According to PBE, C substituting for N (next to 6 Hf) in Hf2Ti3N5 (R-3m) (20% C) (remark: doubtful) has a cell length c of 37.80 Å.
At the PBEsol level, O-site P (next to 2 Zr) in tetragonal Ba2ZrSnO6 (P4/mmm) (1 in 24) shows a cell length c of 8.259 Å, an avg. dopant–NN distance (2 neighbors) of 2.381 Å and a volume change per atom of 3.738 %.
According to PBE, trigonal PtSeTe (P-3m1) (remark: doubtful) has a cell length c of 10.47 Å.
According to PBE, ErTlSeTe (R3m) (remark: doubtful) has a cell length c of 23.68 Å.
At the rev-vdW-DF2 level, Sb-site Pb in tetragonal TlSbO2 (P4mm) (under -2.25% of biaxial strain in the (001) plane (on the ordered crystal's own axes), 1 in 8) (remark: doubtful) shows a cell length c of 5.325 Å and a volume change per atom of -1.303 %.
At the PBEsol level, Ga-site Sn (site 2 of 2) in tetragonal ordered Ga0.75Al0.25As (P-4m2) (under +1% of biaxial strain in the (001) plane, 16.7% Sn) (remark: doubtful) shows a cell length c of 11.46 Å.
According to PBEsol, N-site O (next to 3 Mo and 3 W) in hexagonal ordered W0.25Mo0.75N (P-6m2) (25% O) (remark: doubtful) has a cell length c of 12.90 Å and a volume change per atom of 13.00 %.
According to PBEsol, LiC6 (P6/mmm) (under -3% of biaxial strain in the (0001) plane) (remark: doubtful) has a cell length c of 3.680 Å. When unstrained LiC6 (first-stage graphite intercalate, P6/mmm) is measured, c = 3.706 Å.
At the LDA level, Ge-site Sb in rhombohedral ordered Ge0.125Si0.875 (R3m) (1 in 4) (remark: doubtful) shows a cell length c of 37.71 Å.
According to PBEsol, Ge-site Bi (site 2 of 3) in rhombohedral ordered Ge0.25Si0.75 (R3) (1 in 6) (remark: doubtful) has a cell length c of 19.27 Å.
At the PBEsol level, P substituting for O in Sc2BiO4Cl (P4/mmm) (6.25% P) shows a cell length c of 9.373 Å, an avg. dopant–NN distance (2 neighbors) of 2.418 Å and a volume change per atom of 4.542 %.
According to PBEsol, Si-site Co (next to 2 C) in tetragonal CSi3 (P-4m2) (1 in 24) has a cell length c of 5.215 Å, an avg. dopant–NN distance (2 neighbors) of 1.995 Å and a volume change per atom of -3.724 %.
At the PBE level, As-site Ge (next to 3 Bi) in rhombohedral Bi3As5 (R3m) (20% Ge) (remark: doubtful: differences from other cells or methods may come from unequal k-meshes, smearings or other settings) shows a cell length c of 11.68 Å, an avg. dopant–NN distance (3 neighbors) of 2.846 Å and a volume change per atom of 1.150 %.
According to PBEsol, F substituting for O in HfO2 (P42/nmc) (under -3% of biaxial strain in the (001) plane, 25% F) (remark: doubtful) has a cell length c of 5.326 Å.
At the PBEsol level, Sb-site Te in CuPt-ordered GaAs0.5Sb0.5 (1 in 7) (remark: doubtful) shows a cell length c of 20.51 Å.
According to PBEsol, Ru-site Ni in hexagonal RuCoSi (P-62m) (16.7% Ni) has a cell length c of 2.709 Å, an avg. dopant–NN distance (12 neighbors) of 2.518 Å and a volume change per atom of -2.608 %.
According to PBE, S-site I in rhombohedral InAlS3 (R-3) (1 in 18) (remark: doubtful) has a cell length c of 17.83 Å, an avg. dopant–NN distance (4 neighbors) of 3.090 Å and a volume change per atom of 5.007 %.
According to PBE+D3(BJ), Te-site As (site 4 of 6) in monoclinic BiSb3Te6 (Cm) (1 in 18) (remark: doubtful) has a cell length c of 20.07 Å.
At the r2SCAN level, Si-site Sb (site 3 of 4) in monoclinic LaTi3Si4 (Pm) (25% Sb) (remark: doubtful) shows a cell length c of 7.275 Å and a volume change per atom of 6.366 %.
According to PBEsol, Ga-site Be (site 2 of 6) in monoclinic Ga3As2Sb (Cm) (16.7% Be) (remark: doubtful) has a cell length c of 11.51 Å.
At the PBE level, Zn-site Cd (site 1 of 2) in rhombohedral Zn2HfSnO6 (R3) (1 in 8) (remark: doubtful) shows a cell length c of 14.40 Å.
At the PBEsol level, Cu substituting for Fe (next to 8 Co) in Fe5Co4Ni (P4/mmm) (20% Cu) (remark: doubtful) shows a cell length c of 13.65 Å.
According to PBEsol, hexagonal GaVC2 (P6_3mc) (remark: doubtful) has a cell length c of 10.09 Å.
According to PBE+D3(BJ), trigonal SnPtS2Se2 (P3m1) (remark: doubtful) has a cell length c of 10.67 Å.